Simulation summary

Within HSE06, InScO3 (P3m1) is found to have a theoretical smallest valence-to-conduction band gap at the same k-point of 3.637 eV.
Within SevenNet-l3i5 (machine-learned potential), SnGeSi2O8 (No. 10) is found to have a volume of 9.4 Å³ per atom.
tantalum germanide (TaGe) (No. 216) was studied in PBE, where its theoretical density equals 8.402 g/cm^3, its average nearest-neighbor distance ⟨d_NN⟩ equals 2.534 Å, its a-axis length equals 5.853 Å and its average Ta-site bond length (4 nearest neighbors) equals 2.534 Å.
Within PBEsol, Mn2CoNiP2 (P21/m) (+1.5% shear strain between [001] and [010]) is found to have a DOS near E_F (about ±0.4 eV) of 0.585 states/eV per atom, a spin polarization near E_F of -40.77 %, a highest spin moment of any atom of 2.364 μ_B, an energy relative to the unstrained structure of 0.879 meV/atom and a shearing stress (τ) of 1.723 GPa.
Within PBEsol, InSc4N5 (R-3m) is found to have a volume of 11.5 Å³ per atom.
Within PET-OMat-S (machine-learned potential), rock-salt LaSb (No. 225) (-2% equibiaxial strain in (001)) is found to have an energy relative to the unstrained structure of 12.39 meV/atom and a ⟨σ_∥⟩ (tension positive) of -3.006 GPa.
Within r2SCAN, Pt2Pd2GeSi3 (No. 6) (-1.2% axial strain in the [100] direction) is found to have a maximum distance from Pt to its first-shell neighbors of 3.012 Å and a mean transverse normal strain of 0.407 %.
Li4MgCr3O8 (R-3m) was studied in PBE+U, where its a-axis length equals 5.904 Å and its c-axis lattice parameter equals 14.43 Å.
CaV2Al2O7 (C2/c) was studied in PBE+U, where its volume equals 14.0 Å³ per atom.
Within PBE, cobalt nickel silicide (Co3NiSi8) (No. 139) (+2% biaxial (001) strain at constant perpendicular cell length) is found to have a DOS near E_F (about ±0.4 eV) of 0.297 states/eV per atom, an energy relative to the unstrained structure of 11.42 meV/atom and a ⟨σ_∥⟩ (tension positive) of 6.872 GPa.
Within PET-MAD-S 1.6 (machine-learned potential), B27 TiSi (+1.5% equibiaxial strain in (001)) is found to have a volume of 15.2 Å³ per atom.
Within PBE, SbIn (Pm-3m) (on the lattice of RhIn) is found to have an incompressibility of 335 GPa. In the lab, unstrained SbIn (F-43m) shows a bulk modulus of 46.5 GPa (300 K, from single-crystal elastic constants).